Computed values

Calculations on Ba₂PtSe [P4/mmm, No. 123] with DFT-r2SCAN yield a volume of 34.8 A^3/atom.